First-principles data

Formula & Space group & Method & Remark & Result \\
\hline
CdLi$_2$GeTe$_4$ & I-42m & HSE06 & - & a-axis lattice thermal conductivity at room temperature (BTE, HSE06) 4.30 W/mK; BTE-calculated LTC along the b axis at room temperature using HSE06 4.30 W/mK; κ$_L$,c (300 K, BTE, HSE06) 2.51 W/mK; thermal-conductivity-weighted median phonon mean free path at room temperature from HSE06 BTE calculations 71.6 nm; isotropic average of κ$_l$ at room temperature in the absence of isotopic disorder (HSE06 Boltzmann transport calculation) 3.79 W/mK; fraction of the scattering of heat-carrying phonons arising from four-phonon (4ph) processes in an HSE06 Boltzmann transport calculation at room temperature 19.1 % \\
La4Sn3 & I-43d & HSE06 & without scattering by electrons; metallic, and in good metals electrons carry most of the heat; the lattice part leaves out scattering by electrons, so may be too high & a-axis lattice thermal conductivity at room temperature (BTE, HSE06) 2.06 W/mK; BTE-calculated LTC along the b axis at room temperature using HSE06 2.06 W/mK; κ$_L$,c (300 K, BTE, HSE06) 2.06 W/mK; isotropic average of κ$_l$ at room temperature in the absence of isotopic disorder (HSE06 Boltzmann transport calculation) 2.08 W/mK; highest principal lattice thermal conductivity at room temperature from the Peierls–Boltzmann equation with the HSE06 hybrid functional 2.06 W/mK \\
PtTeO4 & P42/m & HSE06 & - & a-axis lattice thermal conductivity at room temperature (BTE, HSE06) 5.22 W/mK; BTE-calculated LTC along the b axis at room temperature using HSE06 5.22 W/mK; κ$_L$,c (300 K, BTE, HSE06) 6.80 W/mK; thermal-conductivity-weighted median phonon mean free path at room temperature from HSE06 BTE calculations 31.2 nm; isotropic average of κ$_l$ at room temperature in the absence of isotopic disorder (HSE06 Boltzmann transport calculation) 5.78 W/mK; fraction of the scattering of heat-carrying phonons arising from four-phonon (4ph) processes in an HSE06 Boltzmann transport calculation at room temperature 22.9 % \\
pyrochlore lanthanum stannate & - & HSE06 & - & a-axis lattice thermal conductivity at room temperature (BTE, HSE06) 6.46 W/mK; BTE-calculated LTC along the b axis at room temperature using HSE06 6.46 W/mK; κ$_L$,c (300 K, BTE, HSE06) 6.46 W/mK; thermal-conductivity-weighted median phonon mean free path at room temperature from HSE06 BTE calculations 116.2 nm; isotropic average of κ$_l$ at room temperature in the absence of isotopic disorder (HSE06 Boltzmann transport calculation) 6.48 W/mK; fraction of the scattering of heat-carrying phonons arising from four-phonon (4ph) processes in an HSE06 Boltzmann transport calculation at room temperature 7.2 % \\